We ran RPBE//r2SCAN+rVV10 on the reaction SiH2* → Si* + H2(g) (elimination from an adsorbed fragment; the group's H leaves with one of its own H atoms) bridging the two atoms of one dimer (Ge and Ge) on otherwise clean Ge(001)-2×1 (2.56 nm² cell) (remark: not checked against measurements; a higher saddle may lie on the way; the saddle covers only part of the step) and found that its Ea is 1.61 eV and its reverse barrier from the adsorbed products is 0.62 eV.